Calculated properties

NV⁻ in diamond was studied in our DFT code (PBE, 216 sites), where its zero-field splitting parameter D equals 2320 MHz, its rhombic zero-field splitting equals 0.196 MHz, its Fermi contact interaction for carbon-13 at C1 equals 119 MHz and its ¹³C hyperfine dipole–dipole term b at the C1 position equals 26.3 MHz.
NV⁻ in 3C-SiC with back Sn at (−0.5, −0.5, −0.5)% strain was studied in VASP (PBE), where its zero-field splitting parameter D equals 1565 MHz, its Fermi contact interaction for carbon-13 at C1 equals 64.3 MHz and its ¹³C hyperfine dipole–dipole term b at the C1 position equals 21.1 MHz.
Within PBE spin-spin tensor, NV⁻ in 3C-SiC with side C+C and back Sn at (+2, +0.6, 0)% strain is found to have a zero-field splitting parameter D of 1278 MHz and a rhombic zero-field splitting of 633 MHz.